First-principles data

r2SCAN predicts that interstitial F in amorphous InGaZnO4 of low density (5.53 g/cm³) (charge -1, as a fluoride ion, with F bonded to Ga at 2.03 Å, Zn at 2.27 Å, In at 2.58 Å) (remark: a learned potential made the glass) has a largest harmonic vibrational wavenumber with only the defect atoms free to move of 309 cm^-1 and a QTAIM charge of that F atom of -0.81 e.